Calculated properties

[DFT-LDA] monoclinic AlGa2InO6 in C2/c, (001) slab, 10.4 Å film: calculated band gap = 1.47 eV
[r2SCAN meta-GGA] CoPt2Zr, film with its surfaces parallel to the (100) planes, about 8 Å thick ({110} on the underlying tetragonal axes): work function Φ = 4.39 eV
[r2SCAN meta-GGA] Sc2MnTiO6 in R3, Cr substituting for Mn, 1 in 4: calculated largest energy gap near the Fermi level = 1.454 eV, calculated energy of the lowest unoccupied state relative to the highest occupied state = 0.000 eV
[PBEsol+D3] InGa2P3 in R3, neutral In-on-Ga antisite (site 1 of 2), 24-atom cell, from the pure elements (remark: doubtful: it includes the strain energy of another functional's geometry): E_form = 0.57 eV
[PET-MAD-S 1.6 (machine-learned potential)] orthorhombic Ca6SnZn5 in Immm, neutral V(Ca) center (next to 6 Ca, 2 Sn and 6 Zn), 24-atom cell, from the pure elements: E_form = 1.61 eV
[rMS-RPBEl] triclinic BiHf2SbTi4 in P-1: calculated band gap = 0.00 eV
[r2SCAN+SOC] rhombohedral Al8Ca3La in R3m, neutral V(Al) center (site 4 of 4), 48-atom cell, from the pure elements: E_form = 1.49 eV
[r2SCAN+rVV10] tetragonal In3Ru in P4_2/mnm, (100) slab, 10.5 Å film (remark: doubtful: it includes the strain energy of another functional's geometry): surface formation energy = 1.73 J m⁻²